Computed values

4H-SiC channel with an amorphous Hf0.6Ga0.4O1.8 dielectric | dielectric-dependent PBE0 (remark: a learned potential made the glass) | computed band gap of the dielectric 5.78 eV
Pm-3m HoMg(110) on Fm-3m Cu(110), fit 4 | r²SCAN+rVV10 | work per unit area to separate the interface into two free surfaces 2.82 J m-2 | shortest distance across the interface 2.52 Å | ΔΦ (HoMg relative to Cu) -0.772 eV
film of MoV on amorphous zirconia | r2SCAN (remark: a learned potential made the glass; this method failed a lab check: effective work function on HfO₂) | WF_eff 3.96 eV
cubic ScNiSb(100)/orthorhombic YCuS2(100) heterointerface | r²SCAN+rVV10 with HSE06 band edges | valence band offset (ScNiSb relative to YCuS2) 1.82 eV | conduction band offset (ScNiSb relative to YCuS2) -0.467 eV
tetragonal lanthanum copper oxyselenide (100)/half-Heusler YNiSb(110) heterointerface | r²SCAN+rVV10 with HSE06 band edges | valence band offset (LaCuOSe relative to YNiSb) -1.35 eV | conduction band offset (LaCuOSe relative to YNiSb) 0.876 eV
fcc copper(100) covered by tetragonal ditantalum silicide (101), fit 2 | r²SCAN+rVV10 | work per unit area to separate the interface into two free surfaces 3.85 J m-2 | shortest distance across the interface 2.33 Å | ΔΦ (Ta2Si relative to Cu) -0.551 eV
cubic titanium nitride (100)/rhombohedral NaTmS2(10-11) Schottky contact | r²SCAN+rVV10 with HSE06 band edges (remark: this method failed a lab check: a barrier's change between two metals on one substrate; 4f levels left out) | n-type SBH 0.134 eV | p-type SBH 3.03 eV
cubic scandium nitride (100) covered by CrB-type tantalum monoboride (010) | r²SCAN+rVV10 | shortest distance across the interface 2.07 Å | dipole-induced potential shift at the interface 1.04 eV
hexagonal Nb5N6(0001) covered by tetragonal iron platinum (101) | r²SCAN+rVV10 | work per unit area to separate the interface into two free surfaces 2.92 J m-2 | shortest distance across the interface 2.71 Å | ΔΦ (FePt relative to Nb5N6) 1.30 eV
trigonal SrGeTeO6(11-20) covered by tetragonal dititanium nitride (210) | r²SCAN+rVV10 (remark: this method failed a lab check: work of separation) | work per unit area to separate the interface into two free surfaces 5.06 J m-2
In2Se3-tet/WTeSe van der Waals heterostructure | r²SCAN+rVV10 with HSE06 band edges | conduction band offset (In2Se3-tet relative to WTeSe) -0.0538 eV
Ge/GaAs0.3125P0.4375Sb0.25 on Ge(110) | HSE06+SOC (remark: this method failed a lab check: barrier for electrons) | conduction band offset (GaAs0.3125P0.4375Sb0.25 relative to Ge) 0.277 eV
trigonal BaMg2Bi2(0001)/cubic germanium(111) heterointerface | r²SCAN+rVV10 with HSE06 band edges | valence band offset (BaMg2Bi2 relative to Ge) 0.269 eV | conduction band offset (BaMg2Bi2 relative to Ge) 0.168 eV
Fm-3m PbS(111) on Ibam Ba2ZnBi2(011) | r²SCAN+rVV10 | work per unit area to separate the interface into two free surfaces 0.581 J m-2 | shortest distance across the interface 2.64 Å | dipole-induced potential shift at the interface 0.155 eV
β-Ga2O3/β-AlGaO3 heterojunction, strained to β-Al0.5Ga1.5O3 (010) | a dielectric-dependent hybrid+SOC | conduction band offset (β-AlGaO3 relative to β-Ga2O3) 1.10 eV | computed band gap E_g of β-Ga2O3 5.16 eV | computed band gap E_g of β-AlGaO3 6.26 eV
cubic lanthanum hafnate (110)/orthorhombic Ba2ZnSb2(011) heterointerface | r²SCAN+rVV10 with HSE06 band edges | valence band offset (La2Hf2O7 relative to Ba2ZnSb2) -3.71 eV | conduction band offset (La2Hf2O7 relative to Ba2ZnSb2) 1.58 eV